Formula, System, Method, Remark, Result
a shorted capacitor of polar (Pca21) ZrO2 (001) on Ti-ended TiN(111) and under Mo(110), "8 cation planes thick, rock-salt TiN and bcc Mo strained to fit the film, abrupt single-domain model, polarization counted from cubic fluorite, polarized toward the top interface", RPBE on r2SCAN+rVV10 geometries, not checked against measurements, out-of-plane electric field in the film (negative when opposite to the polarization) 3.3 MV/cm
"shorted Pt(111)/w-Al0.67Sc0.33N(0001)/W(110) stack, listed bottom/film/top", "8 cation planes thick, ordered alloy with zigzag chains of the rarer cation, fcc Pt and bcc W strained to fit the film, abrupt single-domain model, polarized toward the top interface", LDA on r2SCAN+rVV10 geometries, not checked against measurements; an electrode reconstructed, out-of-plane electric field in the film (negative when opposite to the polarization) -2.0 MV/cm
"shorted parallel-plate capacitor made of (0001)-oriented WZ Zn0.67Mg0.33O and (111)-oriented, nitrogen-terminated VN electrodes", "8 cation layers thick, ordered alloy with minority cations in zigzag chains, rock-salt VN strained to match the film, abrupt interfaces, single domain", r2SCAN+rVV10, not checked against measurements; an electrode reconstructed, out-of-plane electric field in the film (negative when opposite to the polarization) 2.7 MV/cm
(001)-oriented polar orthorhombic Hf0.5Zr0.5O2 (space group Pca2_1) between short-circuited (111)-oriented vanadium electrodes, "thickness 8 cation planes, chemically ordered alloy, bcc-V strained in plane to the ferroelectric, atomically sharp interfaces, monodomain, polarization with respect to the cubic fluorite phase", PBEsol on r2SCAN+rVV10 geometries, not checked against measurements; an electrode reconstructed, out-of-plane electric field in the film (negative when opposite to the polarization) 1.2 MV/cm
shorted MIM capacitor with a wurtzite Ga0.67Sc0.33N(0001) dielectric and Mo(110) electrodes, "8 layers of cations, ordered alloy, minority-cation zigzag chains, bcc Mo electrode at the film's in-plane lattice constant, monodomain", RPBE on r2SCAN+rVV10 geometries, not checked against measurements; the electrode is strained by up to 5.2%; an interface reacted, out-of-plane electric field in the film (negative when opposite to the polarization) 0.6 MV/cm
(111)-oriented polar orthorhombic ZrO2 (space group Pca2_1) between short-circuited (0001)-oriented rhenium electrodes, "abrupt-interface single-domain slab with 6 cation planes, film lattice imposed in plane on hcp Re, zero of polarization at cubic fluorite", LDA on r2SCAN+rVV10 geometries, not checked against measurements, out-of-plane electric field in the film (negative when opposite to the polarization) -1.2 MV/cm
a shorted capacitor of polar (Pca21) Hf0.5Zr0.5O2 (001) between W(110) electrodes, "8 cation planes thick, ordered alloy, bcc W strained to fit the film, abrupt single-domain model, polarization counted from cubic fluorite, with Ta in place of all the outermost cations and 1/2 O added for each outermost cation at its top interface, polarized toward the top interface", TASK on r2SCAN+rVV10 geometries, not checked against measurements, out-of-plane electric field in the film (negative when opposite to the polarization) -1.1 MV/cm
shorted MIM capacitor with a wurtzite GaN(0001) layer and SrNbO3(001) electrodes (SrO termination), "t = 8 cation planes, SrNbO3 (Pm-3m perovskite) strained to film, abrupt, single-domain", r2SCAN+rVV10, "not checked against measurements; an electrode reconstructed; carriers spilled into the film in r2SCAN+rVV10, so barriers and fields reflect a pinned band edge, not the interface", out-of-plane electric field in the film (negative when opposite to the polarization) -15.4 MV/cm
(001)-oriented polar orthorhombic ZrO2 (space group Pca2_1) between short-circuited molybdenum-terminated MoN(0001) electrodes, "thickness 8 cation planes, NiAs-structured MoN strained in plane to the ferroelectric, atomically sharp interfaces, monodomain, polarization with respect to the cubic fluorite phase", TASK on r2SCAN+rVV10 geometries, not checked against measurements; the electrode is strained by up to 7.6%, out-of-plane electric field in the film (negative when opposite to the polarization) 5.5 MV/cm
"shorted metal/ZnO/metal structure ((0001)-oriented wurtzite film, Re(0001) electrodes)", "8 cation layers, hexagonal close-packed Re strained to fit the film, single ferroelectric domain", PBEsol on r2SCAN+rVV10 geometries, "not checked against measurements; an interface reacted; a band edge is near the Fermi level in r2SCAN+rVV10, so carriers may spill into the film", out-of-plane electric field in the film (negative when opposite to the polarization) 3.9 MV/cm
a shorted capacitor of tetragonal (P4mm) BaTiO3 (001) between Cr(001) electrodes, "16 cation planes thick, ending in TiO2 below and BaO above, bcc Cr strained to fit the film, abrupt single-domain model, polarized away from the top interface, reached by spontaneous reversal from the opposite polarity", r2SCAN+rVV10, "not checked against measurements; carriers spilled into the film in r2SCAN+rVV10, so barriers and fields reflect a pinned band edge, not the interface", out-of-plane electric field in the film (negative when opposite to the polarization) 1.7 MV/cm
a shorted capacitor of monoclinic (P21/c) HfO2 (001) between RuAl(110) electrodes, "8 cation planes thick, clamped to the polar phase's lattice, twofold axis a along the polar phase's long axis, CsCl-type RuAl strained to fit the film, abrupt single-domain model", LDA on r2SCAN+rVV10 geometries, not checked against measurements, through-thickness electric field in the film (absolute value) 0.3 MV/cm
ferroelectric orthorhombic (Pca2_1) Hf0.5Zr0.5O2(001) sandwiched between RuAl(110) electrodes under short-circuit conditions, "8 cation planes thick, ordered alloy, CsCl-type RuAl strained to fit the film, abrupt single-domain model, polarization counted from cubic fluorite, with 1/2 O removed and 1/2 F added for each outermost cation at its top interface, polarized away from the top interface", LDA on r2SCAN+rVV10 geometries, not checked against measurements, out-of-plane electric field in the film (negative when opposite to the polarization) 0.9 MV/cm
(001)-oriented polar orthorhombic HfO2 (space group Pca2_1) between short-circuited titanium-terminated TiN(111) electrodes, "8 cation planes thick, rock-salt TiN strained to fit the film, abrupt single-domain model, polarization counted from cubic fluorite, with 1/2 O removed and 1/2 N added for each outermost cation at its top interface, polarized away from the top interface", TASK on r2SCAN+rVV10 geometries, not checked against measurements, out-of-plane electric field in the film (negative when opposite to the polarization) -1.6 MV/cm
a shorted capacitor of polar (Pca21) ZrO2 (001) between W(110) electrodes, "8 cation planes thick, bcc W strained to fit the film, abrupt single-domain model, polarization counted from cubic fluorite, with 1/2 O removed and 1/2 F added for each outermost cation at its top interface, polarized away from the top interface", TASK on r2SCAN+rVV10 geometries, not checked against measurements, out-of-plane electric field in the film (negative when opposite to the polarization) 3.1 MV/cm
(001)-oriented polar orthorhombic HfO2 (space group Pca2_1) between short-circuited (110)-oriented molybdenum electrodes, "8 cation planes thick, bcc Mo strained to fit the film, abrupt single-domain model, polarization counted from cubic fluorite, with 1 O removed for each outermost cation at its top interface, polarized away from the top interface", PBEsol on r2SCAN+rVV10 geometries, not checked against measurements, out-of-plane electric field in the film (negative when opposite to the polarization) 4.0 MV/cm
"shorted parallel-plate capacitor made of (0001)-oriented WZ Al0.67Sc0.33N and (111)-oriented, titanium-terminated TiN electrodes", "8 cation planes thick, ordered alloy with zigzag chains of the rarer cation, rock-salt TiN strained to fit the film, abrupt single-domain model, with Hf in place of all the outermost cations at its top interface, polarized away from the top interface", RPBE on r2SCAN+rVV10 geometries, not checked against measurements; the electrode is strained by up to 5.6%, out-of-plane electric field in the film (negative when opposite to the polarization) 5.7 MV/cm
a shorted capacitor of wurtzite Ga0.67Sc0.33N (0001) between Al-ended IrAl(001) electrodes, "8 cation planes thick, ordered alloy with zigzag chains of the rarer cation, CsCl-type IrAl strained to fit the film, abrupt single-domain model", RPBE on r2SCAN+rVV10 geometries, not checked against measurements, out-of-plane electric field in the film (negative when opposite to the polarization) 6.4 MV/cm
(001)-oriented polar orthorhombic Hf0.5Zr0.5O2 (space group Pca2_1) between short-circuited titanium-terminated TiN(111) electrodes, "8 cation planes thick, ordered alloy, rock-salt TiN strained to fit the film, single domain, polarization counted from cubic fluorite, with Ge in place of all the outermost cations at its top interface, polarized toward the top interface", PBEsol on r2SCAN+rVV10 geometries, not checked against measurements; an interface reacted, out-of-plane electric field in the film (negative when opposite to the polarization) 3.9 MV/cm
(001)-oriented polar orthorhombic ZrO2 (space group Pca2_1) between short-circuited titanium-terminated TiN(111) electrodes, "8 cation planes thick, rock-salt TiN strained to fit the film, abrupt single-domain model, polarization counted from cubic fluorite, with 1/2 O added and 1/2 H added for each outermost cation at its top interface, polarized toward the top interface", TASK on r2SCAN+rVV10 geometries, not checked against measurements, out-of-plane electric field in the film (negative when opposite to the polarization) -1.4 MV/cm
(001)-oriented polar orthorhombic Hf0.5Zr0.5O2 (space group Pca2_1) between short-circuited (110)-oriented molybdenum electrodes, "8 cation planes thick, ordered alloy, bcc Mo strained to fit the film, abrupt single-domain model, polarization counted from cubic fluorite, with Sr in place of all the outermost cations and 1 O removed for each outermost cation at its top interface, polarized away from the top interface", r2SCAN+rVV10, not checked against measurements, out-of-plane electric field in the film (negative when opposite to the polarization) -4.0 MV/cm
(111)-oriented polar orthorhombic HfO2 (space group Pca2_1) between short-circuited (0001)-oriented ruthenium electrodes, "6 cation planes thick, hcp Ru strained to fit the film, abrupt single-domain model, polarization counted from cubic fluorite, with 1/2 N added for each outermost cation at its top interface, polarized toward the top interface", r2SCAN+rVV10, not checked against measurements, out-of-plane electric field in the film (negative when opposite to the polarization) 2.3 MV/cm
short-circuited Rh(110)/Hf0.5Zr0.5O2(001)/Rh(110) capacitor with a monoclinic (P21/c) film, "8 cation planes thick, ordered alloy, clamped to the polar phase's lattice, twofold axis a along the polar phase's long axis, fcc Rh strained to fit the film, abrupt single-domain model", LDA on r2SCAN+rVV10 geometries, not checked against measurements, through-thickness electric field in the film (absolute value) 0.2 MV/cm
(001)-oriented polar orthorhombic Hf0.5Zr0.5O2 (space group Pca2_1) between short-circuited tantalum-terminated TaN(111) electrodes, "8 cation planes thick, ordered alloy, rock-salt TaN strained to fit the film, abrupt single-domain model, polarization counted from cubic fluorite, with 1/2 O removed and 1/2 F added for each outermost cation at its top interface, polarized away from the top interface", LDA on r2SCAN+rVV10 geometries, not checked against measurements, out-of-plane electric field in the film (negative when opposite to the polarization) 2.9 MV/cm